[r2SCAN+D3(BJ)] NbS8V2W in P3m1: density of states within about 0.4 eV of the Fermi energy = 0.254 states/eV per atom, spin polarization P close to the Fermi level = -40.84 %, largest local magnetic moment (spin contribution) = 0.976 Bohr magnetons
[HSE06] Sc6ZnAl5 in Cmmm: density of states within about 0.4 eV of the Fermi energy = 0.345 states/eV per atom
[PBEsol] Au11PtSr in P-1, Pd_Au center (next to 11 Au, 1 Pt and 1 Sr), 1-in-22 replacement: density of states within about 0.4 eV of the Fermi energy = 0.319 states/eV per atom
[HSE12] HfN4Ti3 in C2/m, W_Ti center (site 2 of 3), 1-in-18 replacement: density of states within about 0.4 eV of the Fermi energy = 0.290 states/eV per atom
[r2SCAN+SOC] LaAuGa2 in R-3m, In substituting for Ga, 1 in 16: density of states within about 0.4 eV of the Fermi energy = 0.433 states/eV per atom
[BEEF-vdW] Si11C in P3m1, As substituting for Si (site 4 of 11), 9.09% As: density of states within about 0.4 eV of the Fermi energy = 0.266 states/eV per atom
[r2SCAN+SOC] Au3Ga4SbSr2 in C222: density of states within about 0.4 eV of the Fermi energy = 0.361 states/eV per atom
[r2SCAN+rVV10] Au4Cu2PbTe8Zr in Amm2: density of states within about 0.4 eV of the Fermi energy = 0.510 states/eV per atom, enthalpy of mixing ΔH_mix from the I-42m end members Au2CuPbTe4 and Au2CuZrTe4 = 0.474 meV atom⁻¹
[MS1] Pd2Zn3 in R-3m, Hg_Zn center (next to 6 Pd and 8 Zn), 1-in-21 replacement (remark: doubtful): density of states within about 0.4 eV of the Fermi energy = 0.218 states/eV per atom
[HSE06] Al4Pt2TaTi in Pmm2, neutral V_Al center (site 3 of 4), supercell size: 32 atoms: density of states within about 0.4 eV of the Fermi energy = 0.530 states/eV per atom
[r2SCAN+D3(BJ)] AgCuLi5 in Imm2: density of states within about 0.4 eV of the Fermi energy = 0.331 states/eV per atom
[HSE06] CN5Ti2W4 in P3m1, neutral V_Ti center (next to 6 N), supercell size: 48 atoms: density of states within about 0.4 eV of the Fermi energy = 0.327 states/eV per atom